DFT results

According to r²SCAN+rVV10, ThSr₃Te₇ (space group Imm2, no. 44) has an average Bader volume per Sr atom of 20.8 Å3, an average Bader volume per Th atom of 22.8 Å3 and an average Bader volume per Te atom of 43.3 Å3.
According to r2SCAN, IrMgGe (space group Pnma, no. 62) has a reflectance (λ = 450 nm) of 40 %, a reflectance (λ = 550 nm) of 48 %, a reflectance (λ = 633 nm) of 53 % and a reflectance (λ = 650 nm) of 53 %.
At the r2SCAN level, Ag3ClF3 (space group P-1) shows a mh* at 2° from [110] of 1.2 m_e, a valence-band hole effective mass at an angle of 26° to the reciprocal axis a* of 9.3 m_e and a hole effective mass at 4 degrees from the direction perpendicular to the ab plane of 44 m_e.
According to r2SCAN, AgH₃C₅O₃S (space group P1̄, no. 2) has an O 2p orbital occupancy per atom of 4.9, a VBM-referenced center of mass of the occupied O 2p partial DOS of -3.60 eV, a S 3p orbital occupancy per atom of 1.5 and a VBM-referenced center of mass of the occupied S 3p partial DOS of -7.16 eV.
According to HSE06, FeAg₂RbF₈ (space group P1̄, no. 2) has a calculated minimum direct band gap of 2.90 eV.
At the r2SCAN level, NaB₁₃C₂ (space group Imma, no. 74) shows a me* of 1.10 m_e.
According to r²SCAN+U shifted to the HSE06 gap, MoBaF₇ (space group P2₁/m, no. 11) has a calculated optical absorption onset relative to Eg of 2.60 eV, a threshold energy for direct absorption of 10 per micrometer of 5.72 eV, a 589 nm absorption coefficient due to k-conserving transitions of 0.094 per μm and an ideal solar cell efficiency for a 0.5 μm thick absorber with direct absorption only of 2.6 %.
At the r2SCAN level, W₅Ti (space group Cmmm, no. 65) shows a maximum ρλ over the transport axes of 10.2 ×10⁻¹⁶ Ω m².
At the r2SCAN level, Zn₂NiAc (space group Cmcm, no. 63) shows a Fermi-level density of states of 0.46 per eV per atom.
At the r2SCAN level, GaZnCuNi (space group F4̄3m, no. 216) shows a bare intraband plasma frequency ħω_p of 8.11 eV, a lowest-energy plasmon of 14.38 eV, a negative of the ratio of the real to the imaginary part of the permittivity at 633 nm of 0.50, an absorptance averaged over the solar spectrum in the opaque limit of 31 %, a T_lum (film thickness 10 nm) of 49 % and a mean imaginary dielectric constant ε₂ due to interband transitions at wavelengths of 800 to 2500 nm of 3.0.
According to r²SCAN+rVV10, Sb-121 Moessbauer spectrometry of CdSb₂S₄ (space group C2/m, no. 12) has a Sb Mössbauer shift δ (w.r.t. InSb) of -6.09 mm/s, a Sb quadrupole coupling constant of 9.43 mm/s, an electric field gradient (EFG) Vzz at antimony nuclei of -21.5 ×10²¹ V/m² and a (Vxx − Vyy)/Vzz at the Sb site of 0.16.
According to HSE06, Fe₄OF₆ (space group P1̄, no. 2) has a calculated minimum direct band gap of 3.13 eV.
At the r²SCAN+rVV10 level, Hg₂Rb₃Br₅Cl₂ (space group I4/mmm, no. 139) shows an average Bader volume per Rb atom of 30.7 Å3, an average Bader volume per Hg atom of 20.0 Å3, an average Bader volume per Br atom of 36.4 Å3 and an average Bader volume per Cl atom of 39.7 Å3.
According to r²SCAN+U, MnMg₂O₃ (space group Immm, no. 71) has a C11 of 308 GPa, a C12 of 106 GPa, a C13 of 67.0 GPa, a C22 of 276 GPa, a C23 of 111 GPa and a C33 of 321 GPa.
At the r²SCAN shifted to the HSE06 gap+SOC level, PaLaLiN₃ (space group Cmcm, no. 63) shows a long-wavelength refractive index of 2.69, an ε_inf of 7.22, a refractive index n (λ = 589 nm) of 2.89, a birefringence Δn at long wavelengths of 0.263, a birefringence at 589 nm of 0.358 and a threshold energy for direct absorption of 1 per micrometer of 2.49 eV.
According to r²SCAN+rVV10, PdSr₄ (space group I4/mmm, no. 139) has an Im ε_inter at ħω = 0.5 eV of 57, an Im ε_inter at ħω = 0.75 eV of 48, an Im ε_inter at ħω = 1 eV of 32, an Im ε_inter at ħω = 1.25 eV of 23, an Im ε_inter at ħω = 1.5 eV of 11 and an Im ε_inter at ħω = 2 eV of 6.2.
According to r2SCAN, Zn₈Ni₄Sc (space group I4/mmm, no. 139) has a volume-normalized absorption cross section of a small nanosphere in water (400–700 nm) of 15 μm²/μm³ and a volume-normalized absorption cross section of a small nanosphere in water (700–1350 nm) of 5.7 μm²/μm³.
According to r²SCAN+rVV10, La₄Br₅Cl (space group C2/m, no. 12) has a bare intraband plasma frequency ħω_p of 2.02 eV, a minimum Drude plasma frequency over polarization directions of 1.48 eV, a lowest-energy plasmon of 12.97 eV, a negative of the ratio of the real to the imaginary part of the permittivity at 633 nm of 0.16, an absorptance averaged over the solar spectrum in the opaque limit of 56 % and a T_lum (film thickness 10 nm) of 60 %.
At the r²SCAN+rVV10 shifted to the HSE06 gap level, PaRb₂Cl₆ (space group P3̄m1, no. 164) shows an ordinary refractive index at 589 nm of 1.71 and a refractive index nc at 589 nm of 1.69.
According to r2SCAN, Au₅Pd₆Hf (space group Cmmm, no. 65) has an Im ε_inter at ħω = 0.5 eV of 56, an Im ε_inter at ħω = 0.75 eV of 44, an Im ε_inter at ħω = 1 eV of 27, an Im ε_inter at ħω = 1.25 eV of 26, an Im ε_inter at ħω = 1.5 eV of 26 and an Im ε_inter at ħω = 2 eV of 24.
According to r2SCAN, LaPt3P (space group I4mm) has an electric field gradient (EFG) Vzz at lanthanum nuclei of -0.56 ×10²¹ V/m², a (Vxx − Vyy)/Vzz at the La site of 0.00, a magnitude of the La quadrupole coupling constant of 2.77 MHz, a highest zero-field quadrupole resonance frequency of the La nuclei of 0.594 MHz, an electric field gradient (EFG) Vzz at phosphorus nuclei of -0.85 ×10²¹ V/m² and a (Vxx − Vyy)/Vzz at the P site of 0.00.
At the HSE06 level, Cu2ScInO4 (space group P-3m1) shows a calculated E_gap of 2.11 eV.
At the r2SCAN level, Pt₉TaTi₂ (space group P4/mmm, no. 123) shows a volume of 15.3 Å^3/atom.
At the r²SCAN+rVV10 level, TmHIBr (space group R3m) (remark: 4f levels left out) shows a calculated minimum direct band gap of 3.84 eV, a calculated band gap with SOC of 3.34 eV and a calculated smallest same-k valence-to-conduction gap with SOC of 3.57 eV.
At the r²SCAN+rVV10 level, YCaTeSe (space group R3m, no. 160) shows a bare intraband plasma frequency ħω_p of 3.89 eV, a minimum Drude plasma frequency over polarization directions of 3.14 eV, a lowest-energy plasmon of 1.78 eV, an above-plasmon transparency window width of 0.00 eV, an absorptance averaged over the solar spectrum in the opaque limit of 61 % and a T_lum (film thickness 10 nm) of 82 %.
At the r2SCAN level, Ga₂Pt₂Ca (space group P4/nmm, no. 129) shows a Ca 3d PDOS at EF (states/eV/Ca atom) of 0.37, a Pt 5d PDOS at EF (states/eV/Pt atom) of 0.24, a Ga 4s PDOS at EF (states/eV/Ga atom) of 0.068 and a Ga 4p PDOS at EF (states/eV/Ga atom) of 0.47.
At the r²SCAN+rVV10 level, Tl₃POS₃ (space group P6₃, no. 173) shows a volume of 26.4 Å^3/atom.
At the r²SCAN+U+rVV10 level, Cs3NaV2Br9 (space group C2/m) shows an E_form of -1.60 eV per atom.
According to r2SCAN, GaAuZr₄N₂ (space group P6̄m2, no. 187) has a λ at the reflectance dip of 430 nm and a reflectivity at the dip of 45 %.
At the r2SCAN level, MoV (space group Cmmm, no. 65) shows a shortest V–Mo bond length of 2.61 Å.
At the r2SCAN level, PaLi₃O₄ (space group I4/mmm, no. 139) shows a Pa 6d orbital occupancy per atom of 1.7, a VBM-referenced center of mass of the occupied Pa 6d partial DOS of -3.55 eV, a Pa 5f orbital occupancy per atom of 1.6, a VBM-referenced center of mass of the occupied Pa 5f partial DOS of -1.96 eV, an O 2p orbital occupancy per atom of 4.8 and a VBM-referenced center of mass of the occupied O 2p partial DOS of -2.38 eV.
At the r2SCAN level, Ca2Rh4GeP3 (space group P-4m2) shows an average Bader volume per Ca atom of 12.5 Å3, an average Bader volume per Rh atom of 18.2 Å3, an average Bader volume per Ge atom of 14.9 Å3 and an average Bader volume per P atom of 16.8 Å3.